First-principles data

Calculations on LiTl(BF4)2 (space group No. 148) with r2SCAN meta-GGA yield a m*_DOS (electrons) of 1.1 m0, a N_c at 300 K of 2.7e+19 cm⁻³, a CB1–CB2 separation of 1.70 eV, a m_h* of 6.0 m0, an effective hole mass for density of states calculations of 15 m0 and a N_V (300 K) of 1.4e+21 cm⁻³.

Calculations on monoclinic wolframite-type CuWO4 (space group P2/c) with r2SCAN meta-GGA yield a stiffness matrix element C11 of 220 GPa, a stiffness matrix element C12 of 133 GPa, a stiffness matrix element C13 of 87.7 GPa, a stiffness matrix element C22 of 306 GPa, a stiffness matrix element C23 of 112 GPa and a stiffness matrix element C33 of 236 GPa.

Calculations on Pd2InSn2 (space group No. 59) with r2SCAN meta-GGA yield a Sn 5s orbital occupancy per atom of 1.4, a barycentre of the filled part of the Sn 5s band referenced to the Fermi energy of -7.65 eV, a Sn 5p orbital occupancy per atom of 2.5 and a barycentre of the filled part of the Sn 5p band referenced to the Fermi energy of -3.75 eV.

With r2SCAN meta-GGA, we obtain for RaAl(BO3)F2 (space group P-62c) a m*_DOS (electrons) of 0.41 m0, a N_c at 300 K of 6.7e+18 cm⁻³, a CB1–CB2 separation of 1.72 eV, a m_h* of 6.3 m0, an effective hole mass for density of states calculations of 18 m0 and a N_V (300 K) of 2e+21 cm⁻³.

Calculations on Ba2PdO2F2 (space group No. 139) with r2SCAN meta-GGA yield a visible transmittance T_vis at a film thickness of 10 nm of 92 %, a width of the energy range where the principal components of Re ε differ in sign of 0.66 eV and a mean imaginary dielectric constant ε₂ due to interband transitions at wavelengths of 800 to 2500 nm of 0.78.

Calculations on Hf5Ge3 (space group No. 193) with r2SCAN meta-GGA yield a Hf 5d orbital occupancy per atom of 3.1, a barycentre of the filled part of the Hf 5d band referenced to the Fermi energy of -2.28 eV, a Ge 4s orbital occupancy per atom of 1.3, a barycentre of the filled part of the Ge 4s band referenced to the Fermi energy of -9.44 eV, a Ge 4p orbital occupancy per atom of 3.0 and a barycentre of the filled part of the Ge 4p band referenced to the Fermi energy of -3.34 eV.

With r2SCAN meta-GGA, we obtain for YFe2B2 (space group No. 2) a resistivity × MFP, worst axis of 40.9 ×10⁻¹⁶ Ω m².

Calculations on KAgMnBr4 (space group No. 11) with r²SCAN+U+rVV10 yield an E(VB) − E(VB−1) in the spin channel of the valence-band maximum of 0.20 eV.

With r2SCAN meta-GGA, we obtain for SrIrAl6 (space group No. 123) an Im ε_inter at ħω = 0.5 eV of 76, an Im ε_inter at ħω = 0.75 eV of 58, an Im ε_inter at ħω = 1 eV of 30, an Im ε_inter at ħω = 1.25 eV of 18, an Im ε_inter at ħω = 1.5 eV of 16 and an Im ε_inter at ħω = 2 eV of 11.

Calculations on C14H36Cd2Cl8N6 (space group No. 2) with r²SCAN+rVV10 yield an E_f of -0.4 eV per atom.

With r2SCAN meta-GGA, we obtain for ZnMn3Cr8S16 (space group No. 160) an E_f of -1.1 eV per atom.

With r2SCAN meta-GGA, we obtain for Ca5Pt3 (space group I4/mcm) an average atomic basin volume of calcium from Bader analysis of 14.8 Å³ and an average atomic basin volume of platinum from Bader analysis of 39.9 Å³.

With HSE06 hybrid DFT, we obtain for Ag5SbS4 (space group No. 71) a computed E_g^dir of 1.33 eV, a computed band gap in the presence of spin-orbit coupling of 0.41 eV and a computed minimum direct band gap with spin-orbit coupling of 1.30 eV. Experimentally, Ag5SbS4 (stephanite, Cmc21) has a band gap of 1.6 eV.

Calculations on Ag2NiFeF7 (space group No. 74) with r²SCAN+U yield a hole effective mass along the a axis of 7.7 m0, a m*_h,b of 8.6 m0 and a c-axis hole effective mass of 10 m0.

Calculations on MgNiCu2 (space group No. 139) with r2SCAN meta-GGA yield a σ_abs/V for a small spherical nanoparticle in water at λ = 400–700 nm of 21 μm²/μm³ and a σ_abs/V for a small spherical nanoparticle in water at λ = 700–1350 nm of 5.0 μm²/μm³.

Calculations on TaV4W (space group No. 216) with r2SCAN meta-GGA yield a Ta 5d contribution to N(E_F) in states per eV per Ta atom of 0.045, a V 3d contribution to N(E_F) in states per eV per V atom of 0.27 and a W 5d contribution to N(E_F) in states per eV per W atom of 0.040.

Calculations on BaCoAm2S5 (space group No. 140) with r2SCAN meta-GGA yield a site-projected magnetic moment of Co of -2.30 μB and a site-projected magnetic moment of Am of 5.91 μB.

Calculations on Nd2O2(O2) (space group No. 12) with r²SCAN shifted to the HSE06 gap (remark: 4f levels left out) yield a lowest photon energy with direct absorption coefficient α_dir ≥ 1 μm⁻¹ of 5.51 eV, a computed absorption edge offset above E_g of 0.25 eV, a lowest photon energy with direct absorption coefficient α_dir ≥ 10 μm⁻¹ of 5.79 eV, an α at 589 nm (direct transitions only) of 0.00 per μm and an ideal PCE at 0.5 μm absorber thickness (direct transitions only) of 0.0 %.

Calculations on Ba2PuTaO6 (space group No. 225) with r2SCAN meta-GGA yield a convex hull distance ΔE_hull of 9 meV atom⁻¹, an atomisation energy per atom of 6.54 eV per atom, a calculated density of 8.33 g/cm³ and an energy of formation including the spin-orbit interaction of -3.305 eV per atom.

Calculations on NH4BPO4F (space group No. 198) with r2SCAN meta-GGA (remark: elastically unstable) yield a calculated density of 2.15 g/cm³. Measurements on NH4BPO4F (P213) find a density of 2.168 g/cm³ (cubic, X-ray density).

Calculations on Cr3NiIr4 (space group No. 139) with r2SCAN meta-GGA yield an E_f of -0.2 eV per atom.

With r2SCAN meta-GGA, we obtain for Ti2Mn2RhIrGa2 (space group No. 115) an average atomic basin volume of titanium from Bader analysis of 9.8 Å³, an average atomic basin volume of manganese from Bader analysis of 12.5 Å³, an average atomic basin volume of rhodium from Bader analysis of 20.0 Å³, an average atomic basin volume of iridium from Bader analysis of 22.5 Å³ and an average atomic basin volume of gallium from Bader analysis of 13.9 Å³.

Calculations on Ba2Mg3Ga (space group R-3m) with r2SCAN meta-GGA yield a bulk modulus of 26 GPa.

Calculations on NbPd5Pt6 (space group No. 71) with r2SCAN meta-GGA yield a Bader partial charge averaged over Nb sites of 1.74 e, a Bader partial charge averaged over Pd sites of 0.03 e and a Bader partial charge averaged over Pt sites of -0.32 e.